When ZnHgTi2O6 in R3 (-1.2% uniaxial strain along [0001]) is calculated with GGA-PBEsol, the mean atomic volume is 11.0 Å³ per atom.
We ran optB88-vdW on hexagonal CoTiGe in P-62m (uniaxial [11-20] strain of -1.2%) and found that its magnetic moment per atom is 0.07 μB per atom.